Within PET-OMat-S (machine-learned potential), tetragonal As4 Hg2 Si1 Sn1 [I-42m, No. 121] is found to have a shear modulus (Hill average) of 20.75 GPa, a Young's modulus (Hill average) of 55.04 GPa, an elastic constant C11 of 70.60 GPa, an elastic constant C12 of 44.30 GPa, an elastic constant C13 of 42.97 GPa and an elastic constant C33 of 73.94 GPa. Within EAM (force field), monoclinic Co3 Fe1 Pd1 [P21/m, No. 11] is found to have a shear modulus (Hill average) of 49.05 GPa, a Young's modulus (Hill average) of 134.0 GPa, a Poisson's ratio (Hill average) of 0.366, a longitudinal speed of sound in a polycrystal of 4.988 km/s, a transverse speed of sound in a polycrystal of 2.295 km/s and an elastic Debye temperature of 335.4 K.